| formula | space group | system | functional | remark | formation energy [eV/atom] |
|---|---|---|---|---|---|
| CO$_{2}$ | P4$_{2}$/mnm | - | r2SCAN+rVV10 | - | -1.40 |
| Cu$_{3}$NO$_{3}$Se | R3c | - | vdW-DF-cx | doubtful: it includes the strain energy of another functional's geometry | 0.02 |
| Sn$_{2}$CuNi$_{8}$Au | P3m1 | - | HSE06 hybrid DFT | doubtful: it includes the strain energy of another functional's geometry | 0.03 |
| PdFeN$_{2}$ | I-42d | - | PET-OMat-S (machine-learned potential) | - | 0.25 |
| CuYO$_{3}$ | R-3c | - | SevenNet-0 (machine-learned potential) | - | -1.98 |
| ordered Mg$_{0.6}$Cd$_{0.2}$Zn$_{0.2}$Se$_{0.2}$Te$_{0.8}$ | Cm | - | r2SCAN meta-GGA | - | -0.90 |
| Sr6Al2O | Fm-3m | - | vdW-DF | - | -0.83 |
| Al$_{4}$CdSe$_{7}$ | C2/c | - | DFT (PBEsol) | - | -0.71 |
| RuMn$_{5}$ | Amm2 | - | PET-OMat-S (machine-learned potential) | - | 0.00 |
| GaNiSi$_{2}$O$_{6}$ | R3 | R3 configuration, 50% heteroatomic pairs | DFT (PBEsol) | doubtful | -1.96 |
| PtRh3Cu2Al10 | Amm2 | - | r2SCAN meta-GGA | - | -0.64 |
| Al$_{4}$IrNiCo$_{2}$ | Pmm2 | - | r2SCAN meta-GGA | doubtful | -0.70 |
| CuTiSiP | P4/nmm | - | MS2 | doubtful: it includes the strain energy of another functional's geometry | -0.53 |
| CoAs$_{2}$O$_{6}$ | P-31m | - | DFT (PBEsol) | - | -1.18 |
| Pb3Cd2Te5 | R-3m | - | AM05 | doubtful: it includes the strain energy of another functional's geometry | -0.32 |
| ordered PbS$_{0.25}$Se$_{0.25}$Te$_{0.5}$ | Imma | Imma configuration, 62% heteroatomic pairs | DFT (PBEsol) | - | -0.41 |